crystal	symmetry	method	volume [Å³ per atom]
ScBr2I	C2/m	HSE06+D3	34.7
La4Sc4SeS	C2/m	HSE06 hybrid DFT	28.3